Simulation summary

Formula & Symmetry & System & experiment & Functional & Result \\
\hline
NaLiSe2 & P-6m2 & - & - & SevenNet-l3i5 (machine-learned potential) & min. optical phonon freq. at Γ (imag. as negative) 58.03 cm⁻¹ \\
AsGaIn2P2 & Cm & - & - & DFT-r2SCAN & As-site bond length averaged over the 4 nearest neighbours 2.576 angstrom \\
LaZnAs & P63/mmc & - & - & HISS & bulk elastic modulus 78 GPa \\
BeMgN3P & Cm & - & - & DFT-PBEsol & conduction-band effective mass 0.52 m0 \\
RbTlPb2Cl6 & R3 & - & - & DFT (LDA) & formation energy from the elements -1.41 eV/atom \\
β-cristobalite O2Si & I-42d & - & O2Si (alpha-quartz, P3121): Debye temperature = 572 K (single crystal, 298 K, from elastic constants); O2Si (amorphous): transverse speed of sound = 3764 m/s, or 3.764 km/s (293 K); O2Si (amorphous, fused silica): Poisson's ratio = 0.165 (298 K); O2Si (quartz, P3121): longitudinal speed of sound = 6.05 km/s & DFT-r2SCAN & second-order elastic constant C44 24.56 GPa; maximum zone-centre phonon frequency ω_max of the modelled cell 1137 cm⁻¹; Poisson's ratio νH in the Hill approximation 0.034; vL (polycrystal) 5.526 km/s; speed of sound (shear waves, polycrystal) 3.838 km/s; θD from elastic constants 503.6 K \\
Mo3TaTi2 & P4mm & - & - & PET-OMat-S (machine-learned potential) & formation energy from the elements -0.10 eV/atom \\
AlCTa2 MAX phase & P63/mmc & -3% biaxial strain in the (11-20) plane, other dimensions held & - & PET-MAD-S 1.6 (machine-learned potential) & elastic strain energy 30.12 meV/atom; average in-plane stress (σxx + σyy)/2 (tensile > 0) -12.39 GPa \\